r2SCAN+rVV10 run on bare buckled-dimer Si(100)-p(2×2) surface, gain peak (mostly the antisymmetric C-H stretch of CH3 bonded to Si) in the infrared difference spectrum (after less before, reacting groups only, field normal to the surface, 20 cm-1 line width) of the step SiMe3Cl → SiMe3* + Cl*, 1.2 nm² cell (remark: the product may have lower forms) finished: vibrational frequency in the harmonic approximation = 3087 cm^-1